{"compound": "ZnCo", "space_group": "P6/mmm", "system": "spins alternating (0001) planes", "method": "PBEsol", "net magnetization [μB/atom]": 0.00}
{"compound": "BiSbSe3", "space_group": "C2/m", "method": "PBE+D3(BJ)", "atomic volume [Å³ per atom]": 26.6}
{"compound": "RhRu3N", "space_group": "Pm-3m", "method": "LDA", "B0 [GPa]": 338}
{"compound": "ThGe2", "space_group": "I41/amd", "method": "SevenNet-0 (machine-learned potential)", "atomic volume [Å³ per atom]": 23.2}